First-principles data

a (001)-oriented FrVTe₂ surface (C2/c, no. 15) (11.3 Å slab) was studied in v2-sregTM, where its net magnetic moment μ equals 0.50 μB/atom.

Neutral antisite Ga on the Rh sublattice in VRh₂Ga (P4/mmm, no. 123) (32 atoms/cell) was studied in HSE06 hybrid DFT, where its DOS near EF (about ±0.4 eV) equals 0.370 states/eV per atom.

Within PET-OMAD-S (machine-learned potential), Nb₅Al₃ (I4/mcm, no. 140) is found to have a formation enthalpy of -0.23 eV atom⁻¹.

Al substituting for Co in FeCo2InN (P2/m) (1 in 12) was studied in PBEsol+DMFT, where its maximum dynamically screened moment of a d shell in the paramagnetic state equals 1.683 μB and its largest equal-time local magnetic moment of any d shell equals 2.249 μB.

a (10-11)-oriented RhPt₂Al₄ surface (R-3m, no. 166) (10.8 Å slab) was studied in TM (remark: doubtful: it includes the strain energy of another functional's geometry), where its surface energy σ equals 2.08 J/m2.

Within optB86b-vdW, a neutral vacancy on the In sublattice (site 3 of 3) in In₃Al₂P₄Sb (Cm, no. 8) (30 atoms/cell) (remark: doubtful) is found to have a total spin magnetic moment of the cell of 1.001 μB.

The (11-20) surface of PtB (P-3m1) (7.7 Å film) was studied in HSE06 hybrid DFT, where its DOS near EF (about ±0.2 eV) equals 0.174 states/eV per atom.

Within DFT (PBEsol), a (100)-oriented Fe₅Co₄ surface (I4/mmm, no. 139) (8.4 Å slab) is found to have a net magnetic moment μ of 2.25 μB/atom.

a (11-20)-oriented InAlBP₃ surface (P3m1, no. 156) (9.3 Å slab) was studied in DFT (PBEsol), where its surface energy σ equals 0.41 J/m2.

a (10-10)-oriented Y₆MnSn₂ surface (P-62m, no. 189) (7.0 Å slab) was studied in r2SCAN meta-GGA, where its net magnetic moment μ equals 0.02 μB/atom.

Within MGGAC, a Ni-for-Ag substitution in L12 Pt₃Ag (site fraction 1/8) is found to have a DOS near EF (about ±0.4 eV) of 0.888 states/eV per atom.

a (11-20)-oriented ZrTa₂SiC₄ surface (P3m1, no. 156) (8.4 Å slab) was studied in r2SCAN meta-GGA (remark: doubtful: it includes the strain energy of another functional's geometry), where its surface energy σ equals 1.69 J/m2.

Within DFT-LDA, a neutral Hf-on-Pd antisite (next to 1 Ag, 5 Hf and 4 Pd) in Hf2Pd3Ag (P4mm) (24-atom cell) is found to have a DOS near EF (about ±0.4 eV) of 0.543 states/eV per atom.

Within rVV10, Nb₂W₂O₁₁ (R-3m, no. 166) is found to have an average electron effective mass of 0.70 m_e.

Experiment gives Pd (fcc (A1), Fm-3m) a work function of 4.99 eV. a (311)-oriented palladium surface (3.5 Å slab) was studied in vdW-DF-C09, where its electron work function equals 4.81 eV.

Within OFR2, an In-for-Al substitution in Ti₃AlB₄ (Pmmm, no. 47) (site fraction 1/4) is found to have a substitutional energy of 1.00 eV.